{"formula": "SiC (silicon carbide)", "sg": "#186", "case": "nitrogen substituting for carbon at a double Shockley-type stacking fault on (0001), (6,2) in Zhdanov notation,, 4H polytype, Zhdanov numbers counted towards the Si face, charge +1", "xc": "PBEsol on rescaled r2SCAN geometries (VASP)", "remark": "not checked against measurements; uncertain by about 0.01 eV from the potential step across the fault", "segregation energy (on the site nearest the fault plane, negative if bound, from the bulk's hexagonal site, from the side of the polar fault on which the guest's energy is lower) [eV]": 0.153, "segregation energy (on the lowest site near the fault, negative if bound, from the bulk's hexagonal site, from the side of the polar fault on which the guest's energy is lower) [eV]": 0.039}